With harmonic transition-state theory on rev-vdW-DF2, we obtain for dissociative splitting of H2(ads) to 2 H(ads) over Al-terminated RuAl (100) (remark: this method missed its lab check on barriers) a log10(k_f/s⁻¹) at 200 °C of 1.5, a log10(k_f/s⁻¹) at 300 °C of 2.9, a log10(k_f/s⁻¹) at 400 °C of 3.9, a common logarithm of the rate constant of the back reaction in s⁻¹ per site, at 300 °C and unit coverages of 2.8 and a log10 of the reactive uptake coefficient per gas-surface collision at T = 300 °C of -8.8. Calculations on bis(ethylcyclopentadienyl)ruthenium adsorbed on a full inhibitor layer of butanal (bound by butanal → C4H7O* + ½ H2; 4.0 per nm²), less one molecule per cell, on bare W(110) surface (1.48 nm² cell, gas at 10 Pa) with transition-state theory on rev-vdW-DF2//r²SCAN+rVV10 (remark: not checked against measurements; with estimated vibrations) yield a base-10 logarithm of the equilibrium fractional coverage of the intact adsorbate at 250 °C, without reactions of -7.3. With RPBE//r²SCAN+rVV10, we obtain for the reaction F(g) → F(surface) on monolayer MoS2, after adsorbing 2.9 F per nm² (1.40 nm² cell) (remark: not checked against measurements; a rebuilt layer, which a real surface needn't reach; its electronic state is in doubt) a cumulative average reaction energy up to this coverage, starting from zero of -2.15 eV. Calculations on a nitrogen-for-oxygen substitution in zircon (ZrSiO4) (charge 0, spin 1/2, about Cs symmetry, nucleus: Zr with 7 O at 2.13 to 2.33 Å and 1 N at 2.28 Å, 2.28 Å from the atom with the most spin) with HSE06 yield a quadrupolar coupling constant of ⁹¹Zr of -22.0 MHz, an asymmetry parameter of the electric-field-gradient (EFG) tensor of 0.35, a Voronoi spin population of the atom of -0.012 electrons, an atomic s spin population ρ_s (PAW sphere) of -0.003 electrons, a p-projected spin magnetization within the atom's PAW sphere of -0.001 electrons and a d-projected spin magnetization within the atom's PAW sphere of -0.011 electrons. With HSE06, we obtain for a zirconium interstitial in baddeleyite (zirconium oxide) (charge +3, spin 1/2, about C1 symmetry, nucleus: O with 4 Zr at 2.03 to 2.25 Å, 2.03 Å from the atom with the most spin) an oxygen-17 hyperfine interaction tensor eigenvalue closest to zero of 2.41 MHz, a ¹⁷O HFC principal value A_ii (second largest in magnitude) of 2.74 MHz, an oxygen-17 hyperfine interaction tensor eigenvalue farthest from zero of -9.12 MHz and a core-polarization contribution to the ¹⁷O isotropic hyperfine coupling constant of 2.32 MHz. With r2SCAN, we obtain for a magnesium-for-silicon substitution next to the oxygen interstitial in β-trisilicon tetranitride (in its lowest form at each charge) (remark: not checked against measurements) a ΔV_rel (q = -1, E_F = E_V) of 12.0 Å^3 and a defect relaxation volume in charge state -1 at E_F = E_CBM of 9.7 Å^3. With harmonic transition-state theory on optB88-vdW//rev-vdW-DF2, we obtain for transfer of one H atom from adsorbed cyclo[C(CHCH3)CHCHCHCH] to the surface, giving cyclo[C(CHCH3)CCHCHCH]*, on the silicon-terminated (111) facet of NiSi2 (remark: the same calculation in rev-vdW-DF2 missed its lab check on barriers) a log10(k_f/s⁻¹) at 200 °C of -3.7, a log10(k_f/s⁻¹) at 300 °C of -0.8, a log10(k_f/s⁻¹) at 400 °C of 1.3, a common logarithm of the rate constant of the back reaction in s⁻¹ per site, at 300 °C and unit coverages of 3.5 and a log10 of the reactive uptake coefficient per gas-surface collision at T = 300 °C of -0.7. Calculations on an O atom (bonded to 3 Ga at 1.79 to 2.22 Å) in am-Ga2O3 (defect-free, quenched sample 2) with r2SCAN (remark: such values missed their lab check; a learned potential made the glass) yield a ¹⁷O C_Q of 5.74 MHz and an EFG tensor asymmetry of 0.17. With LAK on r²SCAN geometries, we obtain for an O atom (neighbours Zn at 1.88 Å (which has 2 O), Zn at 1.90 Å (4 O), In at 2.14 Å (5 O); 3.37 Å from the defect) at an O vacancy holding one H (charge 0; as H on metal; the missing O was bonded to 2 In, 1 Ga and 1 Zn; nearest metals Zn at 1.6 Å, In at 2.1 Å, In at 2.7 Å, Ga at 3.2 Å and Zn at 3.5 Å) in amorphous InGaZnO4 of low density (5.53 g/cm³) (remark: a learned potential made the glass; this form is never the stable one in HSE06) a s contribution to the local spin moment in the PAW sphere of 0.004 electrons and a p-projected spin density integrated over the atomic PAW sphere of 0.054 electrons. With r2SCAN, we obtain for an H atom (neighbours In at 1.83 Å (which has 5 O), In at 1.86 Å (4 O); nearest O at 2.43 and 2.75 Å; H at 2.09 Å) at an O vacancy holding two H (charge 0; as two H on metals; the missing O was bonded to 4 In; nearest metals In at 1.8 Å, In at 2.4 Å, In at 2.5 Å, In at 3.1 Å and In at 3.7 Å) in am-In2O3 (remark: such values missed their lab check, which had only other elements; a learned potential made the glass) a ²H quadrupole coupling constant C_Q of 0.068 MHz and an EFG tensor asymmetry of 0.28. With rev-vdW-DF2//r²SCAN+rVV10, we obtain for dimethylbis(methylcyclopentadienyl)hafnium adsorbed on a-SiO2 slab with 4.1 surface OH per nm² (1.45 nm² cell) (remark: not checked against measurements; one patch of a glass that a learned potential made; the slab has a lower form) an energy change on adsorption of the intact molecule (negative if bound) of -0.95 eV. With PBEsol, we obtain for substitutional Mo on W sites at the (112)[1-10] symmetric tilt grain boundary of C11b-WSi2 (one solute atom per 0.82 nm²) (remark: not checked against measurements) a ΔW_sep per solute atom (Rice-Wang), solute at the most stable site of either fracture surface, negative for embrittlement of -0.02 eV. Calculations on N migration by the interstitial mechanism in Zr [P63/mmc] (in the slowest direction, nearly isotropic) with r²SCAN + harmonic transition-state theory (remark: this method missed its lab check on diffusivities) yield a log10 diffusivity (m²/s, T = 100 °C) of -39.1, a log10 diffusivity (m²/s, T = 400 °C) of -24.4, a log10 diffusivity (m²/s, T = 800 °C) of -17.5, an Arrhenius activation energy E_a of diffusion at 400 °C of 2.45 eV and a log₁₀[D₀/(m² s⁻¹)] at 400 °C of -6.0. With r²SCAN + Boltzmann transport with electron-phonon scattering, we obtain for half-Heusler MgCuBi (remark: this method missed its lab check) a phonon contribution to the electrical resistivity at 295 K of 17.5 μΩ-cm and an electron mean free path λ at 295 K, from the ρλ product and the phonon-limited resistivity of 20.2 nm. With DD-RSH-CAM, we obtain for the chlorine interstitial in alpha-aluminum trifluoride (remark: a lower state may be missing; the host's gap may be too wide; this method missed its lab check) a (0/+) thermodynamic transition level above the valence band edge of 5.70 eV and a (0/+) thermodynamic transition level below the conduction band edge of 9.81 eV. Calculations on an In atom (bonded to 6 O at 2.12 to 2.26 Å) in amorphous In-Ga-Zn oxide (In:Ga:Zn = 2:1:2) (defect-free, quenched sample 3) with LAK on r²SCAN geometries (remark: such values missed their lab check, which had only other elements; a learned potential made the glass) yield a C_Q (e²qQ/h) of ¹¹⁵In of -83 MHz.